First-principles data

regular Zn–O bond near the interface between amorphous InGaZn4O7 and amorphous HfO2 on top of it, 1.9 Å into the amorphous InGaZn4O7 from interface 2, total charge 0, reaction: Zn-O + H2O → Zn-OH + H-O / HSE06 (remark: one path at one site in one model; the top is that of the reactants' approach, before the bond breaks; not checked against measurements) / transition-state energy, ETS, with the bare neutral site and H2O in the gas phase as the energy zero 0.57 eV
regular Al–O bond, near-interface, Al2O3 on Ge(001), 0.9 Å into the amorphous Al2O3 from interface 1, the upper (001) face of Ge against Al2O3, total charge 0, reaction: Al-O + H2O → Al-OH + H-O / r²SCAN+rVV10 (remark: one path at one site in one model; an end point may not be fully relaxed; more than one step, with one saddle converged; not checked against measurements) / transition-state energy, ETS, with the bare neutral site and H2O in the gas phase as the energy zero -0.07 eV